Computed values

Compound; Symmetry; Theory; Wire-grid extinction ratio (ER) at λ = 365 nm [dB]; TM transmittance of the wire-grid polarizer at 365 nm [%]
Mn2TiO4; P4322; Meep, on r2SCAN+U with the gap of HSE06; 4.0; 88
HfNbC2; R-3m, #166; Meep, on r2SCAN; 30.3; 65
CsAu3Pb4; P4/mmm, #123; Meep, on r2SCAN; 25.7; 66